DFT results

PET-MAD-S 1.6 (machine-learned potential) run on AgLiS in Cmcm finished: cell volume per atom = 19.1 Å^3/atom